First-principles data

We ran MACE-MPA-0 (machine-learned potential) on BaPbHf2O6 (space group Pmm2, orthorhombic) and found that its E_form is -3.13 eV atom⁻¹.